Simulation summary

In2AlSb3 (space group I-4m2, tetragonal) / r²SCAN / cell volume per atom: 33.2 Å^3/atom